PET-OMAD-S (machine-learned potential) gives γ-TiAl (space group P4/mmm) (at 8 GPa) a volume per atom of 15 Å³/atom.